Simulation summary

Within DFT-PBEsol, Y3Sc7O14 (space group Cm, monoclinic) is found to have a net spin moment of 0.00 μB/atom.